First-principles data

Al1 Au1 Se2 [P4_2/m, No. 84] was studied in GGA-PBEsol, where its εs equals 7.3.

Within GGA-PBEsol, Li2 S4 Sn1 Zn1 [I-42m, No. 121] is found to have an εs of 8.2.